First-principles data

Q: What does r2SCAN+U give for copper nickel manganese oxide (CuNiMnO₄) (space group No. 95)?
A: The bulk elastic modulus is 183 GPa.

Q: What does r2SCAN+rVV10 give for GaLaOS₂ (space group No. 57)?
A: The bulk elastic modulus is 89 GPa.

Task: estimate the r2SCAN+D4 result for Sb₁₆Te₃ (space group No. 166).
Answer: bulk elastic modulus 37 GPa

Task: estimate the GGA-PBEsol result for calcium lanthanum nitride (CaLa₄N₄) (space group No. 87).
Answer: bulk elastic modulus 84 GPa

Q: What does r²SCAN give for the Pa-Pt compound PaPt₈ (space group No. 139)?
A: The bulk elastic modulus is 241 GPa.

Q: What does r²SCAN give for CrWO4 (space group Cmmm)?
A: The bulk elastic modulus is 245 GPa.

Task: estimate the r²SCAN result for Li3RhH4 (space group Cmcm).
Answer: bulk elastic modulus 42 GPa

Q: What does r²SCAN give for niobium germanide (Nb₁₀Ge₇) (space group No. 162)?
A: The bulk elastic modulus is 186 GPa.

Task: estimate the r²SCAN result for Fe4CoAl5 (space group P4/mmm).
Answer: bulk elastic modulus 144 GPa

Q: What does r²SCAN give for Mo₄TbCaNa₃O₁₆ (space group No. 2)?
A: The bulk elastic modulus is 51 GPa.

Task: estimate the r2SCAN+rVV10 result for NiAs-type BaO (space group P63/mmc).
Answer: bulk elastic modulus 78 GPa
Measurements on BaO (Fm-3m) find a bulk modulus of 74.06 GPa (298 K, isothermal).

Q: What does r2SCAN+rVV10 give for Cd₂HgTeSe₂ (space group No. 36)?
A: The bulk elastic modulus is 50 GPa.